Simulation summary

formula	symmetry	system	functional	remark	magnetic moment [μB per atom]
TaMnNi6 intermetallic	No. 123	-	TM	-	0.55
strontium magnesium nickel fluoride (SrMg2NiF8)	No. 10	magnetic moments in a 120° spiral	LDA	-	0.00
Gd4BiSbN4	P4/mmm	-	BEEF-vdW	-	2.47
strontium uranium cobalt oxide (Sr2UCoO6)	No. 225	-	LDA (VWN)	-	0.19
W4CoAl3 intermetallic	No. 8	with the lattice vectors of Ti4CoAl3	HSE06	-	0.27
Nb2CoAl4 intermetallic	No. 8	-	PBEsol	-	0.06
Co4Cu3 intermetallic	No. 139	-	r²SCAN+SOC	-	1.03
molybdenum thallium oxide (MoTlO4)	No. 65	-	r2SCAN	-	0.17
Fe5CoNi	Cm	-	PBEsol	-	2.17
Mn3Pt7 intermetallic	No. 12	[010] axis strained uniaxially by -3%	r2SCAN	-	1.36
FeCo3Pd intermetallic	No. 44	-	HSE06	-	1.83
Mn3Co2Ni7 intermetallic	No. 47	at 8 GPa	r2SCAN	-	1.51
Ta2Mn3Al intermetallic	No. 123	under biaxial strain of -3.6% in the (110) plane, other dimensions fixed	LDA+SOC	-	0.18
Co2O4PdSi	No. 42	-	r2SCAN	-	0.75
TiAu2 intermetallic	No. 139	shear strain of +1.2% between the [100] and [001] directions	r2SCAN	-	0.19
MnFePdNi9 intermetallic	No. 99	-	PBEsol	-	0.97
lanthanum manganese phosphide (LaMnP2)	No. 166	-	r2SCAN	-	0.89
magnesium vanadium iodide (MgVI4)	No. 10	-	PBEsol	-	0.50
Mn2FePtPd2	P4mm	-	optB88-vdW	not the ground state	1.96
La2NiO4	I4/mmm	+3% uniaxial strain along [001]	PBEsol	not the ground state	0.05
Bi2ClGdO4	No. 123	(001) in-plane biaxial strain of -1%	HSE06	-	0.88
AuCu3-type Tl3U	-	-	r²SCAN-L	-	0.00
W2CrMn3 intermetallic	No. 166	-	LDA	-	0.00
CoPtCu5 intermetallic	No. 160	(0001) in-plane biaxial strain of -2.4%	PBEsol	-	0.21